First-principles data

According to vdW-DF, Hf2NaO6Zr (Cm, monoclinic) (remark: doubtful: it includes the strain energy of another functional's geometry) has a ΔEf of -3.2 eV per atom.
According to PET-OMAD-S (machine-learned potential), C2Ta2V (R-3m, rhombohedral) has a ΔEf of -0.6 eV per atom.
At the vdW-DF-cx level, Pt3TeS4Se (R3) (remark: doubtful: it includes the strain energy of another functional's geometry) shows a ΔEf of -0.4 eV per atom.
According to SG4, Zr2InAl (Pmmm) has a ΔEf of -0.4 eV per atom.
According to r2SCAN meta-GGA, CdCs2GeTe4 (I-42m, tetragonal) has a ΔEf of -0.8 eV per atom.
According to SevenNet-l3i5+D3(BJ) (machine-learned potential), Na2O6TeZr (R-3, rhombohedral) has a ΔEf of -2.1 eV per atom.
At the r²SCAN+D3(BJ) level, an atomically thin sheet of Hf2S5TaTe (Cm, monoclinic) (1-layer) shows a ΔEf of -1.4 eV per atom.
At the PBEsol+D3(BJ) level, Al2As3B2In4Sb5 (Imm2, orthorhombic) (remark: doubtful: it includes the strain energy of another functional's geometry) shows a ΔEf of 0.2 eV per atom.
According to SevenNet-l3i5 (machine-learned potential), PdTl2Br2Cl4 (I4/mmm) has a ΔEf of -0.7 eV per atom.
At the DFT-LDA level, As4HfTiW2 (Cm, monoclinic) (remark: doubtful: it includes the strain energy of another functional's geometry) shows a ΔEf of -0.5 eV per atom.
According to GGA-PBEsol, Ge2HfRh3 (P6_3/mmc, hexagonal) has a ΔEf of -0.8 eV per atom.
According to SevenNet-l3i5 (machine-learned potential), BaGeMg (P2_13, cubic) has a ΔEf of -0.5 eV per atom.